First-principles data

r2SCAN+SOC run on ScZnIn (10-10) in P-62m, hexagonal, 19.7 Å thick film finished: work function = 3.99 eV
DFT-PBEsol run on MgVGe in P4/nmm, (100) surface, 3.8 Å film finished: work function = 3.93 eV